Compound & Case & Functional & Remark & net number of Ru atoms deposited per unit area per cycle at 100 °C [atoms/nm²] \\
\hline
H$_2$-based thermal ALD of ruthenium from [Ru(η⁵-2,4-Me2C5H5)2] on Ru(0001) & doses: 10 Pa for 2 s then 100 Pa for 10 s, with 5 s purges, dmpd: 2,4-dimethylpentadienyl & a mean-field microkinetic model on optB88-vdW//rev-vdW-DF2 (worse than guessing on published processes) & this model missed its lab check; the model has no sink for the precursor's carbon, so any that stays limits growth; no growth of Ru, with solid C favoured; that may be false, as this functional puts deposition too far uphill & 0.0074 \\